[r2SCAN+D3(BJ)] monoclinic NaLi5ZnGa2 (Cm) (remark: doubtful: it includes the strain energy of another functional's geometry): excess enthalpy over a mechanical mixture of C2/m Na6ZnGa2 and C2/m Li6ZnGa2 = 13.27 meV atom⁻¹
[r2SCAN+D3(BJ)] monoclinic Na3Li3ZnGa2 (Cm) (remark: doubtful: it includes the strain energy of another functional's geometry): excess enthalpy over a mechanical mixture of C2/m Na6ZnGa2 and C2/m Li6ZnGa2 = 43.53 meV atom⁻¹